## LaRh3Sb2 [C2/m]
r²SCAN, harmonic results
1D u_rms(Sb) at 298 K (r2SCAN): 0.0732 Å